Simulation summary

## reduced-density amorphous InGaZnO4 (ρ = 5.53 g cm⁻³), O atom (neighbours Ga at 1.86 Å (which has 4 O), In at 2.07 Å (4 O), In at 2.23 Å (6 O); 2.83 Å from the defect) at an O vacancy (charge +1; the missing O was bonded to 1 In, 1 Ga and 2 Zn; nearest metals Ga at 1.8 Å, Zn at 2.0 Å, In at 2.3 Å, Zn at 2.6 Å and Ga at 3.5 Å)
r2SCAN results
remark: a learned potential made the glass; this form is never the stable one in HSE06
s-channel spin population in the atom's projector augmented-wave sphere: 0.007 electrons
np↑ − np↓ within the atomic PAW sphere: 0.058 electrons